Crystal, Symmetry, Method, Remark, Energy of mixing from SrCl2 and CaCl2 in the Fm-3m structure [meV/atom]
Ca1 Cl4 Sr1, No. 123, PET-OMat-S (machine-learned potential), doubtful: the cell and its end members may not have kept one structure, 6.704